| crystal | symmetry | theory | result |
|---|---|---|---|
| Co₂Pt₃Cu | No. 123 | PET-OMat-S (machine-learned potential) | V/N 13.6 Å³/atom |
| Ti6CN5 | R32 | r²SCAN+rVV10 | near-Fermi-level density of states (DOS, window half-width ≈ 0.4 eV) 0.535 states/eV per atom; near-E_F spin polarization 45.73 %; maximum local spin moment 0.397 μ_B |